rev-vdW-DF2 gives a 2D sheet of GeBi$_{2}$SeTe$_{3}$ (2L, θ = 180°, Te atop Se) (remark: doubtful) a vacuum work function of 4.40 eV.

DFT (PBE) gives a 2D sheet of HfSTe (bilayer, 0° twist, S at the hollow site) (remark: doubtful) a vacuum work function of 4.70 eV.

RPBE gives a 2D sheet of ordered PtS$_{0.5}$Te$_{0.5}$ (2L, θ = 180°, S atop Pt) (remark: doubtful) a vacuum work function of 4.40 eV.

PBE+D3(BJ) predicts that a 2D sheet of HfSeTe (bilayer, one layer rotated by 180°, Te directly above Te) (remark: doubtful) has a vacuum work function of 4.82 eV.

r2SCAN+D3(BJ) gives a 2D sheet of InBiPBr (2L, θ = 180°, Bi atop In) (remark: doubtful) a vacuum work function of 5.11 eV.

SCAN gives a 2D sheet of BSb (parallel bilayer, Sb-on-Sb stacking) (remark: doubtful) a vacuum work function of 4.42 eV.

rVV10 gives a sheet of NbS2 a vacuum work function of 5.45 eV.

DFT (PBE) predicts that a sheet of FeBr2 (two layers, parallel, Br over Br) has a vacuum work function of 5.10 eV.

PBE+D3(BJ) gives a 2D sheet of PbTl$_{2}$GeTe$_{2}$ (bilayer, one layer rotated by 180°, Te directly above Te) (remark: doubtful) a vacuum work function of 4.99 eV.

PBE+D3(BJ) predicts that a 2D sheet of TiSeTe (parallel bilayer, Se-on-Te stacking) (remark: doubtful) has a vacuum work function of 4.75 eV.

PBE+D3(BJ) predicts that a sheet of VPO3 (two layers, parallel, O over a deeper O) (remark: doubtful: the run may have ended in a false, metastable or unconverged electronic or spin state) has a vacuum work function of 4.53 eV.

DFT (PBEsol) gives a 2D sheet of ZrSeTe (parallel bilayer, Se-on-Te stacking) a vacuum work function of 4.99 eV.

rev-vdW-DF2 predicts that a 2D sheet of CrPI (bilayer, 180° twist, P above a hollow site) (remark: doubtful) has a vacuum work function of 4.57 eV.

PBE+D3(BJ) gives a 2D sheet of ordered Zr$_{0.5}$Ti$_{0.5}$Br (remark: doubtful) a vacuum work function of 4.11 eV.

DFT-LDA predicts that a 2D sheet of GaSb (2L, θ = 180°, Sb atop Ga) has a vacuum work function of 4.48 eV.

r2SCAN meta-GGA predicts that a 2D sheet of CoTe$_{2}$ (parallel bilayer, Te-on-Co stacking) has a vacuum work function of 5.11 eV.

DFT-LDA gives a 2D sheet of SnSeTe (remark: doubtful) a vacuum work function of 5.57 eV.

rSCAN predicts that a sheet of GeSb2Se4 (two layers, parallel, Se over a deeper Se) (remark: doubtful) has a vacuum work function of 5.85 eV.

DFT-LDA predicts that a 2D sheet of TaS$_{2}$ (parallel bilayer, S-on-S stacking) has a vacuum work function of 6.19 eV.

DFT (PBEsol) gives a sheet of GeBi2Te4 (two layers, turned 180°, Te over Te) (remark: doubtful) a vacuum work function of 4.33 eV.

DFT (PBEsol) gives a 2D sheet of TaSe$_{2}$ (bilayer, 180° twist, Se above a hollow site) a vacuum work function of 5.47 eV.

DFT-LDA gives a sheet of InPN2 (two layers, turned 180°, N over a hollow) (remark: doubtful) a vacuum work function of 4.40 eV.

optB88-vdW predicts that a 2D sheet of TiSe$_{2}$ (parallel bilayer, Se-on-Ti stacking) has a vacuum work function of 5.58 eV.

WC predicts that a 2D sheet of C (bilayer, 0° twist, C at the hollow site) has a vacuum work function of 4.58 eV.